{"formula": "P4 Pt1 Sr3", "sg": "Immm", "xc": "DFT (r2SCAN)", "mean Bader charge (Sr) [e]": 1.42, "mean Bader charge (Pt) [e]": -0.53, "mean Bader charge (P) [e]": -0.93}
{"formula": "Pt1 S2 Te3 Y6", "sg": "C2/m", "xc": "r²SCAN+rVV10", "mean Bader charge (Y) [e]": 1.74, "mean Bader charge (Pt) [e]": -2.82, "mean Bader charge (Te) [e]": -1.44, "mean Bader charge (S) [e]": -1.63}
{"formula": "As2 Bi1 Ca2", "sg": "P4/mbm", "xc": "r²SCAN+rVV10", "mean Bader charge (Ca) [e]": 1.41, "mean Bader charge (Bi) [e]": 0.09, "mean Bader charge (As) [e]": -1.45}
{"formula": "Cl1 H3 O3 Zn2", "sg": "Pnma", "xc": "DFT (r2SCAN)", "mean Bader charge (Zn) [e]": 1.37, "mean Bader charge (O) [e]": -1.26, "mean Bader charge (H) [e]": 0.59, "mean Bader charge (Cl) [e]": -0.72}
{"formula": "Ag1 F8 Na2 Pb1", "sg": "Cmmm", "xc": "DFT (r2SCAN)", "mean Bader charge (Na) [e]": 0.91, "mean Bader charge (Ag) [e]": 1.28, "mean Bader charge (Pb) [e]": 2.50, "mean Bader charge (F) [e]": -0.70}
{"formula": "Cu1 In8 Y2", "sg": "P4/mmm", "xc": "DFT (r2SCAN)", "mean Bader charge (Y) [e]": 1.47, "mean Bader charge (Cu) [e]": -0.34, "mean Bader charge (In) [e]": -0.33}
{"formula": "Cd1 Na4 P2", "sg": "R-3m", "xc": "r²SCAN+rVV10", "mean Bader charge (Na) [e]": 0.81, "mean Bader charge (Cd) [e]": 0.10, "mean Bader charge (P) [e]": -1.66}
{"formula": "MgCrB4", "sg": "Pbam", "xc": "DFT (r2SCAN)", "mean Bader charge (Mg) [e]": 1.71, "mean Bader charge (Cr) [e]": 0.97, "mean Bader charge (B) [e]": -0.67}
{"formula": "As2 Ra3 S8", "sg": "P-3m1", "xc": "r²SCAN+rVV10", "mean Bader charge (Ra) [e]": 1.58, "mean Bader charge (As) [e]": 1.22, "mean Bader charge (S) [e]": -0.90}
{"formula": "C8H8Br2O2", "sg": "P21/c", "xc": "r²SCAN+rVV10", "mean Bader charge (C) [e]": 0.24, "mean Bader charge (H) [e]": 0.07, "mean Bader charge (O) [e]": -1.16, "mean Bader charge (Br) [e]": -0.06}
{"formula": "Mg1 Ni3 Sn3", "sg": "R-3", "xc": "DFT (r2SCAN)", "mean Bader charge (Mg) [e]": 1.58, "mean Bader charge (Ni) [e]": -0.68, "mean Bader charge (Sn) [e]": 0.15}
{"formula": "Pd1 Si1 V6", "sg": "Pm-3", "xc": "DFT (r2SCAN)", "mean Bader charge (V) [e]": 0.55, "mean Bader charge (Pd) [e]": -1.85, "mean Bader charge (Si) [e]": -1.47}